Calculated properties

reaction Ni(iPr-dad)* → Ni(CH3CH(CH3)NCHCNCH(CH3)CH3)* + H* on Si-terminated NiSi2(111), iPr-dad: 1,4-diisopropyl-1,4-diazabutadiene; rev-vdW-DF2; d(C–H) at the transition state for the bond being cleaved 1.55 Å; abs(ν_imag) at the TS, rigid slab 933 cm^-1; net adsorbate charge at the transition state from Bader analysis -1.47 e; ZPE correction to the forward barrier -0.18 eV
gaseous FeO2, name: iron dioxide; r2SCAN-D4//ωB97X-D3(BJ) (remark: the double hybrid and the other functionals disagree; a ground state's spin is unsure); vertical ionization energy 10.65 eV
CdSe (P63mc), inclusion of four cubically stacked layers on (0001), both faces together; PBEsol on r2SCAN geometries; electron potential-energy step across the fault, towards the cation face -0.088 eV
gas-phase reaction Al(CH3CH(CH3)O)I2 → AlHI2 + CH3C(CH3)O; CCSD(T)//PBE0-D3(BJ) (remark: the same calculation in ωB97M-V missed its lab check on main-group barriers; the saddle lies below the separated products); ΔH‡ at 298 K for one step 128.8 kJ mol⁻¹
gas-phase dissociation TaCl4(SMe)⁻ → TaCl3(SMe)⁻ + Cl; ωB97M-V//ωB97X-D3(BJ) (remark: not checked against measurements); 0 K dissociation energy 4.54 eV
(10-10) surface of fluorinated wurtzite-type ZnO, 11.9 F atoms/nm², ligand transfer F* + NbCl5 → Cl* + NbFCl4, which hands Cl to a top Zn atom (originally bonded to 4 F and 1 O), 1.34 nm² surface cell; RPBE//r2SCAN+rVV10 (remark: not checked against measurements; the surface is metastable, as it has a lower form); overall reaction energy, separated reactants to separated products -0.67 eV; reaction energy before product desorption, relative to the separated reactants -0.04 eV; desorption energy of the gaseous reaction product -0.62 eV
gas-phase dissociation SbH2(SiMe3)⁺ → SbH(SiMe3)⁺ (rearranged) + H; ωB97M-V//ωB97X-D3(BJ) (remark: not checked against measurements); 0 K dissociation energy 2.48 eV
amorphous In-Zn oxide (In:Zn = 5:1), H atom (neighbours In at 1.84 Å (which has 4 O), In at 2.03 Å (5 O); nearest O at 2.88 and 2.94 Å) at an O vacancy holding one H (charge +1; as H on metal; the missing O was bonded to 4 In; nearest metals In at 2.0 Å, In at 2.2 Å, In at 2.8 Å, In at 3.0 Å and In at 3.6 Å); LAK on r2SCAN geometries (remark: such values missed their lab check, which had only other elements; a learned potential made the glass); ²H quadrupole coupling C_Q (eQV_zz/h) 0.051 MHz; EFG tensor asymmetry 0.40
low quartz (silica), (F_i + C_O) complex, most stable geometry for each charge state; DD-r2SCAN (remark: not checked against measurements); relaxation volume at charge +1, Fermi level at the top of the valence band 12.1 Å³; ΔV_rel (q = +1, EF = EC) 32.7 Å³; biaxial strain coefficient of the formation energy ((001) plane, tensile strain positive) in charge state +1, Fermi energy at the valence-band maximum -45 meV/%; strain sensitivity of the defect formation energy under [100] uniaxial tensile stress, signed minimum over orientations (q = +1, Fermi level at VBM) -39 meV/%; max. dE_f/dε over orientations (uniaxial stress ∥ [100], tensile ε > 0, q = +1, EF = E_VBM) -6 meV/%
the gas-phase dissociative electron attachment e⁻ + ZrF2Cl2 → ZrFCl2 + F⁻; CCSD(T)//ωB97X-D3(BJ) (remark: not checked against measurements); minimum energy thermochemically required for the reaction at 0 K 3.25 eV
bare Ge(100)-p(2×2) surface with asymmetric dimers, recoil ejection of Ge from the surface, kick along the outward normal to the Ge atom, which has 4 Ge-Ge bonds to the surface and lies 1.62 Å below the highest atom, 1.28 nm² cell at 0 K, one trajectory after a recoil of 9.06 eV; r2SCAN molecular dynamics; force on Ge at 10.46 fs (positive back toward the surface) 3.12 eV/Å; force on Ge at 22.62 fs (positive back toward the surface) 3.30 eV/Å; force on Ge at 36.17 fs (positive back toward the surface) 1.86 eV/Å; force on Ge at 50.72 fs (positive back toward the surface) 1.27 eV/Å; force on Ge at 66.25 fs (positive back toward the surface) 1.49 eV/Å; force on Ge at 83.35 fs (positive back toward the surface) 1.54 eV/Å
pair of neutral Ne and Zn atoms in vacuum, lowest-energy electronic solution found; scalar-relativistic r2SCAN; HOMO level at 2.8 Å separation -6.09 eV; HOMO level at 3 Å separation -6.14 eV
nickel (Fm-3m, no. 225), F interstitial migration, FM, p_HF = p_H2 = 1 bar, dilute approx., compound phases excluded; r2SCAN + harmonic transition-state theory on rescaled RPBE geometries and vibrations (remark: not checked against measurements; this functional tends to overestimate metals' moments); log10 permeability in atoms/(m·s) at 100 °C -44.2; log10 permeability in atoms/(m·s) at 400 °C -16.5; log10 permeability in atoms/(m·s) at 800 °C -3.6
clean Mo(110) surface, surface Mo atom (bonded to 10 Mo, and to Se of the adsorbate; level with the adsorbate-free surface's top heavy atom; one of 3 alike) beside reacted H2Se (split into Se (on Mo) and 2 × H (on Mo)), 0.89 nm⁻² coverage; r2SCAN ΔSCF on r2SCAN+rVV10 geometries (remark: its lab check passed, but had no case like this; other products may be lower); BE(Mo 3d5/2) relative to the Fermi edge with single-line experimental calibration 227.78 eV; ΔBE(Mo 3d5/2) vs. the substrate peak -0.12 eV; initial-state component of the Mo 3d5/2 binding energy shift with respect to the substrate line -0.01 eV; relaxation contribution to the Mo 3d5/2 chemical shift with respect to the substrate peak -0.11 eV
a Si dangling bond (backed by three Si) near the interface of Al2O3 on Si(001), 0.5 Å into the Si from interface 2, the lower (001) face of Si against Al2O3, total charge +1, reaction: Si-H + H on an anion → bare Si + H2; r²SCAN (remark: one path at one site in one model; the same calculation in HSE06 missed its lab check); initial state (IS) energy with the noninteracting neutral dangling bond, H2 gas molecule and Si valence-band-edge hole as the reference -1.45 eV; transition-state energy relative to the isolated neutral dangling bond, gas-phase H2 and a hole at the Si valence-band maximum 0.38 eV; ΔE of the final state (reference: dangling bond alone at q = 0, free H2, one hole at the Si VBM) 0.16 eV
monoclinic hafnium oxide, (H_i + V_Hf) complex, charge -3, C1 symmetry, atom: the defect's H, with 1 O as neighbours; r²SCAN; H...O separation to the closest acceptor toward which the O-H bond is directed 1.82 Å; donor–acceptor distance d(O···O) for the closest acceptor faced by O–H 2.74 Å; O–H···O bond angle for the closest acceptor that O–H points towards 153 deg